MS-B86bl predicts that SrMnCoP2 (No. 119) has a DOS near EF (about ±0.2 eV) of 0.500 states/eV per atom. HSE06 predicts that HfRu2Ti (P4/mmm) (on the lattice of HfRu2In) has a DOS near EF (about ±0.2 eV) of 0.147 states/eV per atom. WC gives Zn5InTe (No. 123) a DOS near EF (about ±0.2 eV) of 0.325 states/eV per atom. WC gives Hf2Nb2VN5 (No. 156) a DOS near EF (about ±0.2 eV) of 0.359 states/eV per atom. PBEsol gives Heusler YAu2In (Fm-3m) a DOS near EF (about ±0.2 eV) of 0.407 states/eV per atom and a ⟨vF⟩ of 8.392 10⁵ m/s. HSE06 gives Si5C3 (No. 160) a DOS near EF (about ±0.2 eV) of 0.141 states/eV per atom. PBEsol+SOC predicts that Cu3AlNi2 (No. 156) has a DOS near EF (about ±0.2 eV) of 0.697 states/eV per atom, a maximum site-projected spin moment of 0.261 μ_B and a maximum absolute local orbital moment of 0.034 μ_B. HSE06 predicts that Zr2InN (No. 160) has a DOS near EF (about ±0.2 eV) of 0.344 states/eV per atom and a ⟨vF⟩ of 5.108 10⁵ m/s. WC predicts that Ti2TaNi (No. 123) has a DOS near EF (about ±0.2 eV) of 0.899 states/eV per atom and a ⟨vF⟩ of 2.405 10⁵ m/s. HSE12s+SOC gives BaAgN2 (No. 123) a DOS near EF (about ±0.2 eV) of 0.556 states/eV per atom and a ⟨vF⟩ of 2.909 10⁵ m/s. LDA gives IrPt5Ni3 (No. 157) a DOS near EF (about ±0.2 eV) of 1.861 states/eV per atom and a spin polarization around the Fermi energy of -23.24 %. PBEsol predicts that B2 ruthenium monoaluminide (No. 221) (-3% uniaxial deformation along [111]) has a DOS near EF (about ±0.2 eV) of 0.754 states/eV per atom, a ⟨vF⟩ of 5.774 10⁵ m/s, a free-carrier plasma energy averaged over all directions of 7.984 eV, an intraband plasma frequency ωp (E ∥ ab) of 7.930 eV, an intraband plasma frequency ωp (E ∥ c) of 8.091 eV and a ρ × λ (directional average) of 5.500 10⁻¹⁶ Ω m². r2SCAN predicts that YScZnNi (No. 216) has a DOS near EF (about ±0.2 eV) of 0.624 states/eV per atom, a ⟨vF⟩ of 4.305 10⁵ m/s, a free-carrier plasma energy averaged over all directions of 4.177 eV and a ρ × λ (directional average) of 13.70 10⁻¹⁶ Ω m². optB88-vdW predicts that CaZnAl (No. 12) has a DOS near EF (about ±0.2 eV) of 0.476 states/eV per atom. PBEsol predicts that HgMn3STe3 (No. 38) (remark: not the ground state) has a DOS near EF (about ±0.2 eV) of 0.418 states/eV per atom, a spin polarization around the Fermi energy of -37.22 % and a maximum site-projected spin moment of 4.317 μ_B. WC gives diplatinum silicide (No. 139) ((100) in-plane biaxial strain of -2.4%) a DOS near EF (about ±0.2 eV) of 0.301 states/eV per atom and a ⟨vF⟩ of 8.631 10⁵ m/s.